Within r2SCAN, cubic AlZnAgSc (F4̄3m, no. 216) ((001) plane strained biaxially by +3%) is found to have a ⟨v_F⟩ of 7.796 10⁵ m/s, an elastic strain energy of 8.117 meV atom⁻¹ and an average of the two in-plane principal stresses (tension taken as positive) of 2.941 GPa.